Calculated properties

According to DFT-r2SCAN, Tb₂NiSb₄ (P4̄m2) has a crystallographic density D_x of 8.20 g/cc, a signed distance to the hull of all other phases (positive above) of 32 meV per atom and an electronic density of states at the Fermi level N(E_F) of 0.43 per eV per atom.
At the r²SCAN+rVV10 level, Rb₂SeBr₆ (Fm3̄m) shows a crystallographic density D_x of 4.23 g/cc, a signed distance to the hull of all other phases (positive above) of -87 meV per atom and a cohesion energy of 2.53 eV atom⁻¹.
At the DFT-PBE level, BaTe2O6 (Cmcm) shows a crystallographic density D_x of 5.86 g/cc, a signed distance to the hull of all other phases (positive above) of 8 meV per atom and a cohesion energy of 4.33 eV atom⁻¹.
According to DFT-r2SCAN, LuNi₄As₂ (P4₂/mnm) has a crystallographic density D_x of 9.81 g/cc, a cohesion energy of 4.72 eV atom⁻¹ and an electronic density of states at the Fermi level N(E_F) of 0.64 per eV per atom.
At the DFT-r2SCAN level, Ni₂TiGe (Fm3̄m) shows a crystallographic density D_x of 7.98 g/cc, a signed distance to the hull of all other phases (positive above) of 91 meV per atom, a cohesion energy of 4.97 eV atom⁻¹ and an electronic density of states at the Fermi level N(E_F) of 0.53 per eV per atom.
At the r²SCAN+rVV10 level, NaSrAs (P6̄2m) shows a crystallographic density D_x of 3.85 g/cc, a signed distance to the hull of all other phases (positive above) of -86 meV per atom and a cohesion energy of 3.12 eV atom⁻¹.
According to DFT-r2SCAN, Y2Pt3Si (P21/m) has a crystallographic density D_x of 11.39 g/cc, a signed distance to the hull of all other phases (positive above) of 50 meV per atom, a cohesion energy of 6.24 eV atom⁻¹ and an electronic density of states at the Fermi level N(E_F) of 0.40 per eV per atom.
At the r²SCAN+U level, Ba₃Fe₄MoO₁₂ (R3) shows a crystallographic density D_x of 4.61 g/cc and a signed distance to the hull of all other phases (positive above) of 42 meV per atom.
At the optB86b-vdW level, AgCNO (Cmcm) shows a crystallographic density D_x of 4.10 g/cc and a signed distance to the hull of all other phases (positive above) of 880 meV per atom. Experimentally, it has a density of 4.107 g/cm³ (orthorhombic, single crystal, X-ray density, X-ray diffraction).
According to DFT-PBE, Mn2ZnGa (P4/mmm) has a crystallographic density D_x of 7.60 g/cc, a signed distance to the hull of all other phases (positive above) of 28 meV per atom, a cohesion energy of 2.93 eV atom⁻¹ and an electronic density of states at the Fermi level N(E_F) of 0.55 per eV per atom.
According to DFT-PBE, BaSi₂O₂N₂ (Cmc2₁) has a crystallographic density D_x of 4.41 g/cc, a signed distance to the hull of all other phases (positive above) of -3 meV per atom and a cohesion energy of 6.00 eV atom⁻¹.
According to DFT-r2SCAN, Rb₂CaCuF₆ (P4/mmm) has a crystallographic density D_x of 4.15 g/cc, a signed distance to the hull of all other phases (positive above) of 29 meV per atom and a cohesion energy of 4.30 eV atom⁻¹.